crystal, symmetry, system, theory, result
Li₂SiO₃, Cmc2₁, -, DFT (LDA), calculated band gap 5.27 eV
Ge₂VSbTe₅, P3m1, "uniaxially strained by +1% along [112̄0], zero transverse strain", DFT (LDA), magnetic moment 0.23 μB/atom